First-principles data

PBEsol at r²SCAN's lattice gives the H-P pair (H_i–P_Si) in sinoite (disilicon dinitride oxide) (charge 0, C1 symmetry, local vibrational mode: the 2nd highest of 4, a bend or wag of H across its bond to P) a harmonic wavenumber of 1333 cm-1.